Calculated properties

| Formula | Case | Method | Remark | Result |
|---|---|---|---|---|
| 3L-MoS₂ in the AbA-BcB-CbC configuration | sites lettered from the bottom, anions in capitals | DFT (LDA) | not checked against measurements; the LDA lacks long-range dispersion | interlayer binding energy (per interface) 12.84 meV/Å² |
| bilayer of GaSe-type In2SSe (Se-In-In-S from the bottom) on InSe sliding from AbbA BaaB to AbbA CbbC stacking | sites lettered from the bottom, anions in capitals, strained to a common lattice | optB86b-vdW | not checked against measurements; sensitive to the choice of valence shells | interlayer binding energy (in AbbA CbbC stacking) 19.05 meV/Å²; sliding barrier (out of AbbA CbbC stacking) 21.08 meV per unit cell; sliding barrier per area (out of AbbA CbbC stacking) 1.535 meV/Å²; sliding barrier (out of AbbA BaaB stacking) 15.76 meV per unit cell; peak interlayer shear stress (out of AbbA CbbC stacking) 337 MPa |
| stack of α-In2Se3-type Ga2Se3 (fourfold side up), α-In2Se3-type Ga2Se3 (fourfold side down) and α-In2Se3-type Ga2Se3 (fourfold side down) (bottom to top) in AcBbA BaAcB AbBcA stacking | sites lettered from the bottom, anions in capitals | r2SCAN+rVV10 | not checked against measurements; rough, as the gap is nearly or fully closed | interlayer binding energy (per interface) 15.90 meV/Å²; electrostatic potential step (vacuum above minus below) -1148.5 mV; out-of-plane 2D polarization (positive upward) -10.169 pC/m |
| 0°-aligned GaS bilayer with one layer shifting laterally from AbbA BccB to AbbA CaaC registry | sites lettered from the bottom, anions in capitals | rev-vdW-DF2 | not checked against measurements; sensitive to the choice of valence shells | interlayer binding energy 15.79 meV/Å²; sliding barrier 13.35 meV per unit cell; sliding barrier per area 1.189 meV/Å²; peak interlayer shear stress 288 MPa |
| parallel bilayer of HfS2 sliding from AbC AbC to AbC BcA stacking | sites lettered from the bottom, anions in capitals | DFT (LDA) | not checked against measurements; the LDA lacks long-range dispersion | interlayer binding energy (in AbC AbC stacking) 12.46 meV/Å² |
| a bilayer of H-MoSTe (Te-Mo-S from the bottom) on WSe2 sliding from AbA BaB to AbA CbC stacking | sites lettered from the bottom, anions in capitals, strained to a common lattice | DFT (LDA) | not checked against measurements; the LDA lacks long-range dispersion | interlayer binding energy (in AbA BaB stacking) 14.62 meV/Å² |
| parallel bilayer of WSi2N4 sliding from AbBcBbA BcCaCcB to AbBcBbA CaAbAaC stacking | sites lettered from the bottom, anions in capitals | DFT (LDA) | not checked against measurements; the LDA lacks long-range dispersion | interlayer binding energy 9.59 meV/Å² |
| R-type H-MoTe₂ homobilayer undergoing interlayer translation from AbA BcB to AbA CaC registry | at +1% biaxial strain, sites lettered from the bottom, anions in capitals | DFT (LDA) | not checked against measurements; the LDA lacks long-range dispersion | interlayer binding energy 13.97 meV/Å² |
| 5-layer stack of WS2 in AbA BaB CbC BaB AbA stacking | sites lettered from the bottom, anions in capitals | DFT (LDA) | not checked against measurements; the LDA lacks long-range dispersion | interlayer binding energy (per interface) 12.39 meV/Å² |
| WS₂ monolayer supported on a polar α-In₂Se₃-like Ga₂S₃ monolayer | 2×2 on √3×√3 cells, rotated by 30°, the polar layer strained to fit, the polar layer's dipole towards WS2, which lies on its fourfold side | r2SCAN+rVV10 | not checked against measurements | interlayer binding energy 14.91 meV/Å²; interlayer spacing between the facing atomic planes 3.430 Å; electrostatic potential step (vacuum above minus below) 1.476 V; electron transfer from the polar layer to WS2 1.30 ×10¹² cm⁻² |
| bilayer of H-MoSTe (Te-Mo-S from the bottom) on MoSe2 sliding from AbA BaB to AbA CbC stacking | sites lettered from the bottom, anions in capitals, strained to a common lattice | optB86b-vdW | not checked against measurements; sensitive to the choice of valence shells | interlayer binding energy (in AbA BaB stacking) 26.38 meV/Å²; sliding barrier (out of AbA BaB stacking) 38.76 meV per unit cell; sliding barrier per area (out of AbA BaB stacking) 4.074 meV/Å²; sliding barrier (out of AbA CbC stacking) 1.39 meV per unit cell; peak interlayer shear stress (out of AbA BaB stacking) 771 MPa |
| a bilayer of α-In2Se3 (fourfold side up) on α-In2Se3 (fourfold side down) sliding from AbBcA BaCcB to AbBcA CbAaC stacking | at +4% biaxial strain, sites lettered from the bottom, anions in capitals | optB86b-vdW | not checked against measurements; rough, as the gap is nearly or fully closed; sensitive to the choice of valence shells | interlayer binding energy 20.71 meV/Å²; peak interlayer shear stress 432 MPa |
| HfS₂ monolayer on a polar CuInP₂S₆ monolayer | √3×√3 on 1×1 cells, rotated by 30°, the polar layer strained to fit, the polar layer's dipole towards HfS2, which lies on its side with the Cu | r2SCAN+rVV10 | not checked against measurements | interlayer binding energy 17.65 meV/Å²; interlayer spacing between the facing atomic planes 3.070 Å; electrostatic potential step (vacuum above minus below) 0.559 V; electron transfer from the polar layer to HfS2 0.39 ×10¹² cm⁻² |
| monolayer InSe on a polar monolayer of α-In2Se3-type Al2Te3 | 1×1 on 1×1 cells, the polar layer strained to fit, the polar layer's dipole towards InSe, which lies on its fourfold side | r2SCAN+rVV10 | not checked against measurements; rough, as the gap is nearly or fully closed | interlayer binding energy 14.93 meV/Å²; interlayer spacing between the facing atomic planes 3.350 Å; electrostatic potential step (vacuum above minus below) 1.353 V; electron transfer from the polar layer to InSe 3.07 ×10¹² cm⁻² |
| a 4-layer stack of MoSe2 in AbA BcB AbA BcB stacking | sites lettered from the bottom, anions in capitals | DFT (LDA) | not checked against measurements; the LDA lacks long-range dispersion | interlayer binding energy (per interface) 12.89 meV/Å² |
| 5-layer stack of GaSe in AbbA BccB CaaC AbbA BccB stacking | sites lettered from the bottom, anions in capitals | DFT (LDA) | not checked against measurements; the LDA lacks long-range dispersion | interlayer binding energy (per interface) 8.88 meV/Å² |
| antiparallel bilayer of ZrS2 on H-MoTe2 sliding from AbA BaC to AbA CbA stacking | sites lettered from the bottom, anions in capitals, strained to a common lattice | DFT (LDA) | not checked against measurements; rough, as the gap is nearly or fully closed; the LDA lacks long-range dispersion | interlayer binding energy (in AbA CbA stacking) 16.66 meV/Å² |
| a parallel bilayer of HfS2 on GaS sliding from AbbA BcA to AbbA CaB stacking | sites lettered from the bottom, anions in capitals, strained to a common lattice | optB86b-vdW | not checked against measurements; sensitive to the choice of valence shells | interlayer binding energy (in AbbA BcA stacking) 20.51 meV/Å²; sliding barrier (out of AbbA BcA stacking) 18.71 meV per unit cell; sliding barrier per area (out of AbbA BcA stacking) 1.665 meV/Å²; sliding barrier (out of AbbA CaB stacking) 7.37 meV per unit cell; peak interlayer shear stress (out of AbbA BcA stacking) 352 MPa |
| MoS₂ monolayer on a polar CuGaP₂Se₆ monolayer | 2×2 on 1×1 cells, the polar layer strained to fit, the polar layer's dipole towards MoS2, which lies on its side with the Cu | optB86b-vdW | not checked against measurements | interlayer binding energy 21.95 meV/Å²; interlayer spacing between the facing atomic planes 3.290 Å; electrostatic potential step (vacuum above minus below) 0.176 V |
| PtSe₂ on HfSe₂ (antiparallel heterobilayer, AbC AcB → AbC BaC sliding) | sites lettered from the bottom, anions in capitals, strained to a common lattice | optB86b-vdW | not checked against measurements; sensitive to the choice of valence shells | interlayer binding energy (in AbC AcB stacking) 22.43 meV/Å²; sliding barrier (out of AbC AcB stacking) 25.16 meV per unit cell; sliding barrier per area (out of AbC AcB stacking) 2.101 meV/Å²; sliding barrier (out of AbC BaC stacking) 8.89 meV per unit cell; peak interlayer shear stress (out of AbC AcB stacking) 421 MPa |
| 5-layer-thick WSe₂ film stacked AbA-BaB-AcA-BaB-AbA | sites lettered from the bottom, anions in capitals | r2SCAN+rVV10 | not checked against measurements | interlayer binding energy (per interface) 22.20 meV/Å²; electrostatic potential step (vacuum above minus below) 0.0 mV; out-of-plane 2D polarization (positive upward) 0.000 pC/m |
| WS₂ monolayer on a polar CuInP₂Se₆ monolayer | 2×2 on 1×1 cells, the polar layer strained to fit, the polar layer's dipole away from WS2, which lies on its side without the Cu | rev-vdW-DF2 | not checked against measurements | interlayer binding energy 17.45 meV/Å²; interlayer spacing between the facing atomic planes 3.350 Å; electrostatic potential step (vacuum above minus below) -0.380 V |